* a-Ge18Si12Te70: r2SCAN+rVV10 (remark: a learned potential made the glass; this method failed its lab check; its conductivities tend to be low) Allen–Feldman thermal conductivity κAF at room temperature 0.121 W/(m K), thermal diffusivity κ/(ρc) at room temperature 0.108 mm²/s
* amorphous C87Si13 at 2.571 g/cm³: r2SCAN+rVV10 (remark: a learned potential made the glass; this method failed its lab check; its conductivities tend to be low) Allen-Feldman thermal conductivity at 100 K 0.450 W/(m K), Allen-Feldman thermal conductivity at 150 K 0.783 W/(m K), Allen-Feldman thermal conductivity at 200 K 1.08 W/(m K), Allen-Feldman thermal conductivity at 250 K 1.32 W/(m K), Allen-Feldman thermal conductivity at 400 K 1.80 W/(m K), Allen-Feldman thermal conductivity at 500 K 1.98 W/(m K)